## aqueous reaction of HF with Ti(OH)$_{3}$-NHTi(OH)$_{3}$ (a model cluster for the oxidised surface of titanium nitride) that breaks the Ti–N bond, 3 further explicit waters, etchant at 1 mol/L, a path on which the metal first binds the new group
r2SCAN-D4/SMD//B3LYP-D4 results
remark: this method missed its lab check; no saddle was found, so a constrained structure stands in for it; includes the metal's uptake of water; the metal may hold too few waters; forms with a further bridge, which can be much lower, were left out
relative free energy of TS2 at 25 °C (Ti-N cleavage, separated reactants taken as zero): -46.6 kJ/mol

## the aqueous cleavage of the Si-Si bond of SiH(SiH3)2-SiH3 (a cluster model of silicon) by F⁻, 4 further explicit waters, etchant at 1 mol/L, associative path
r2SCAN-D4/SMD//B3LYP-D4 results
remark: this method missed its lab check; no saddle was found, so a constrained structure stands in for it
Gibbs free energy ΔG at 25 °C of the second transition state, in which the Si–Si bond breaks, referenced to infinitely separated reactants: 112.6 kJ/mol
G$_{rel}$ of the 3rd TS (Si-O bond-forming step, T = 25 °C, zero at separated reactants): 116.0 kJ/mol

## the aqueous cleavage of the Si-O bond of Si(OH)3-OH by HF, 4 further explicit waters, etchant at 1 mol/L, associative path
LC-ωPBE-D3(BJ)/SMD//B3LYP-D4 results
remark: this method missed its lab check; in ωB97M-V/SMD it lies below a neighboring minimum, so is no barrier from that side
free energy of the hydrogen-transfer transition state TS2 with respect to the isolated reactants at 25 °C: 28.5 kJ/mol

## aqueous cleavage of the Ge-Si bond of Ge(OH)-Si at a corner of a ten-atom cage cut from silicon and capped with H, as on a (111) face, with Si elsewhere (a cluster model of SiGe) by OH⁻, 3 further explicit waters, etchant at 1 mol/L, associative path
PBE0-D3(BJ)/SMD//B3LYP-D4 results
remark: this method missed its lab check; no saddle was found, so a constrained structure stands in for it
relative free energy of TS2 at 25 °C (Ge-Si cleavage, separated reactants taken as zero): 80.4 kJ/mol

## the aqueous oxidation of the Si-Si bond of Si(OH)3-SiH2OH (a cluster model of silicon) by H2O2, 3 further explicit waters, etchant at 1 mol/L, multistep oxidation
PBE0-D3(BJ)/SMD//B3LYP-D4 results
remark: this method missed its lab check; in ωB97M-V/SMD it lies below a neighboring minimum, so is no barrier from that side
free energy of the hydrogen-transfer transition state TS2 with respect to the isolated reactants at 25 °C: 54.1 kJ/mol

## aqueous-phase scission of the silicon–oxygen bond in SiF$_{3}$-OSiH$_{3}$ (a molecular model for SiO$_{2}$) by the F⁻ ion, no further explicit waters, etchant at 1 mol/L, associative path
PBE0-D3(BJ)/SMD//B3LYP-D4 results
remark: this method missed its lab check; no saddle was found, so a constrained structure stands in for it; with so few waters the separated reactants lie too high, so the etchant seems too reactive
relative free energy of TS2 at 25 °C (Si-O cleavage, separated reactants taken as zero): 34.8 kJ/mol

## the aqueous cleavage of the Ta-O bond of TaO(OH)2-OTaO(OH)2 (a cluster model of Ta2O5) by F⁻, 2 further explicit waters, etchant at 1 mol/L, a path on which the metal first binds the new group
ωB97M-V/SMD//B3LYP-D4 results
remark: this method missed its lab check; in ωB97M-V/SMD it lies below a neighboring minimum, so is no barrier from that side; includes the metal's uptake of water; the metal may hold too few waters; forms with a further bridge, which can be much lower, were left out
relative free energy of TS2 at 25 °C (Ta-O cleavage, separated reactants taken as zero): -55.4 kJ/mol

## aqueous cleavage of the Ti-N bond of Ti(OH)3-NHTi(OH)3 (a cluster model of the oxidised surface of a nitride of Ti) by NH2OH (by its O), 3 further explicit waters, etchant at 1 mol/L, a path on which the metal first binds the new group
ωB97M-V/C-PCM//B3LYP-D4 results
remark: this method missed its lab check; no saddle was found, so a constrained structure stands in for it; includes the metal's uptake of water; the metal may hold too few waters; forms with a further bridge, which can be much lower, were left out
relative free energy of TS2 at 25 °C (Ti-N cleavage, separated reactants taken as zero): -23.4 kJ/mol

## wet-chemical oxidation of the Si-H bond in SiH(OH)$_{2}$-H with aqueous PAA (peracetic acid), 3 further explicit waters, etchant at 1 mol/L, multistep oxidation
DLPNO-CCSD(T)/CBS//B3LYP-D4 plus ωB97M-V/SMD solvation results
remark: this method missed its lab check; in ωB97M-V/SMD it lies below a neighboring minimum, so is no barrier from that side
Gibbs energy ΔG at 25 °C of transition state 2 (2 hydrogen transfers) referenced to infinitely separated reactants: 70.6 kJ/mol

## the aqueous cleavage of the Ge-O bond of Ge(OH)3-OSiH3 (a cluster model of SiGe's oxide) by HF, 2 further explicit waters, etchant at 1 mol/L, associative path
ωB97M-V/SMD//B3LYP-D4 results
remark: this method missed its lab check; in ωB97M-V/SMD it lies below a neighboring minimum, so is no barrier from that side
free energy of the hydrogen-transfer transition state TS2 with respect to the isolated reactants at 25 °C: 22.6 kJ/mol

## Si-N bond-breaking step in wet etching of SiCN (modeled by the SiF$_{3}$-N(CH$_{3}$)$_{2}$ cluster) by liquid water, 3 further explicit waters, in pure water, associative path
LC-ωPBE-D3(BJ)/SMD//B3LYP-D4 results
remark: this method missed its lab check; in ωB97M-V/SMD it lies below a neighboring minimum, so is no barrier from that side; a structure keeps a stray imaginary mode
free energy of the hydrogen-transfer transition state TS2 with respect to the isolated reactants at 25 °C: 25.0 kJ/mol

## aqueous reaction of H$_{3}$PO$_{4}$ with MoO$_{2}$(OH)-NHMoO$_{2}$OH (a model cluster for the oxidised surface of molybdenum nitride) that breaks the Mo–N bond, 3 further explicit waters, etchant at 1 mol/L, a path on which the metal first binds the new group
PBE0-D3(BJ)/SMD//B3LYP-D4 results
remark: this method missed its lab check; in ωB97M-V/SMD it lies below a neighboring minimum, so is no barrier from that side; includes the metal's uptake of water; the metal may hold too few waters; forms with a further bridge, which can be much lower, were left out
free energy of the hydrogen-transfer transition state TS2 with respect to the isolated reactants at 25 °C: -17.0 kJ/mol

## aqueous cleavage of the Si-C bond of Si(OH)-CH2 at a corner of the cage Si4(CH2)6, whose other corners bear H (a cluster model of SiC) by water, 3 further explicit waters, in pure water, dissociative path
ωB97M-V/SMD//B3LYP-D4 results
remark: this method missed its lab check; no saddle was found, so a constrained structure stands in for it
ΔG(separated reactants → transition state 2) for forming the Si–O bond at 25 °C: 109.7 kJ/mol

## the aqueous cleavage of the Si-O bond of SiF3-OSiF3 (a cluster model of SiO2) by water (helped by H3PO4), 3 further explicit waters, etchant at 1 mol/L, associative path
LC-ωPBE-D3(BJ)/SMD//B3LYP-D4 results
remark: this method missed its lab check; in ωB97M-V/SMD it lies below a neighboring minimum, so is no barrier from that side
Gibbs energy ΔG at 25 °C of transition state 2 (2 hydrogen transfers) referenced to infinitely separated reactants: -8.3 kJ/mol

## oxidation by HO$_{2}$⁻(aq) of the Si-C bond of the Si(OSiH$_{3}$)(OH)$_{2}$-CH$_{3}$ cluster, a model of low-k organosilicate, 3 further explicit waters, etchant at 1 mol/L, multistep oxidation
ωB97M-V/C-PCM//B3LYP-D4 results
remark: this method missed its lab check; probably too high, as this functional overestimates saddles with a long O-O bond
relative free energy of the second TS (reference: separated reactants), C–O bond forming as the Si–C and O–O bonds break, with transfer of H, 25 °C: 110.7 kJ/mol

## attack of HF$_{2}$⁻, accompanied by NH$_{4}$⁺, that cleaves the Ge–Si bond of Ge(SiH$_{3}$)$_{2}$(OH)-SiH$_{3}$ (a molecular model of SiGe) in water, 3 further explicit waters, etchant at 1 mol/L, its parts already together, direct path with no adduct
ωB97M-V/SMD//B3LYP-D4 results
remark: this method missed its lab check; in ωB97M-V/SMD it lies below a neighboring minimum, so is no barrier from that side
Gibbs energy ΔG at 25 °C of transition state 2 (2 hydrogen transfers) referenced to infinitely separated reactants: 151.6 kJ/mol